DFT results

Task: estimate the transition-state theory on r2SCAN+rVV10 result for the reaction MoO2Cl2 → MoO2Cl* + Cl* on bare (111) face of iridium (surface cell area 1.02 nm², p = 10 Pa) (remark: this method missed its lab check on sticking probabilities; a higher saddle may lie on the way; the adsorbed molecule has a nearly broken bond).
Answer: log10 of the site-normalised forward rate (s⁻¹) at 250 °C, reverse step neglected 4.2

Task: estimate the transition-state theory on r2SCAN+rVV10 result for the reaction MoF6 → MoF5* + F* (opening one of the surface's Si-N bonds) on a-Si₃N₄ with 4.3 F/nm² and 4.3 NH/nm² (surface cell area 1.16 nm², p = 10 Pa) (remark: this method missed its lab check on sticking probabilities; a higher saddle may lie on the way; its edge-sharing tetrahedra may be unusually reactive; no saddle was found; one patch of a glass that a learned potential made; the slab has a lower form).
Answer: log10 of the site-normalised forward rate (s⁻¹) at 250 °C, reverse step neglected 4.2

Q: What does transition-state theory on rev-vdW-DF2//r2SCAN+rVV10 give for the reaction OctPO3H2 → C8H18O3P* + H* (by O-H scission, with the H going to the surface's N; OctPO3H2 = octylphosphonic acid) on bare TiN(100) slab (surface cell area 1.78 nm², p = 10 Pa) (remark: this method missed its lab check on sticking probabilities; crowded by its periodic images; no saddle was found; the adsorbed molecule has all but reacted)?
A: The log10 of the site-normalised forward rate (s⁻¹) at 250 °C, reverse step neglected is 4.2.

Task: estimate the transition-state theory on optB88-vdW//r2SCAN+rVV10 result for the reaction Mo(C6H6)2 → C12H11Mo* + H* (by C-H scission) on Cu₂O(100) with 5.6×10¹⁴ cm⁻² bridging OH (copper native oxide model) (surface cell area 1.43 nm², p = 10 Pa) (remark: r2SCAN+rVV10 missed its lab check on sticking probabilities; a lower path may exist; a structure isn't fully relaxed).
Answer: log10 of the site-normalised forward rate (s⁻¹) at 250 °C, reverse step neglected -5.8